DFT results

| Formula | Space group | Functional | m<sub>e</sub>* [m_e] |
|---|---|---|---|
| Ba<sub>3</sub>Bi<sub>2</sub>O<sub>9</sub>Pu | P-3m1 | r2SCAN meta-GGA | 18.00 |
| Li<sub>3</sub>Np<sub>2</sub>RhSe<sub>6</sub> | C2/m | r2SCAN meta-GGA | 0.77 |
| MgO<sub>5</sub>Zr<sub>2</sub> | Cmcm | r2SCAN meta-GGA | 1.70 |
| rock-salt CaS | Fm-3m | r2SCAN meta-GGA | 0.43 |